formula & space group & case & functional & remark & result \\
\hline
Al4P3As & R3m, No. 160 & - & GGA-PBE & - & volume 21.5 Å³ per atom \\
Mn2TiMoO7 & Cm, No. 8 & - & PBEsol+U & - & magnetic moment 0.91 μB per atom \\
gamma-InSe & R3m & -0.8% uniaxial strain along [11-20] & LDA & doubtful: it includes the strain energy of another functional's geometry & energy relative to the unstrained cell -0.404 meV/atom \\
TmSb & P63/mmc, No. 194 & - & GGA-PBE & - & magnetic moment 0.76 μB per atom \\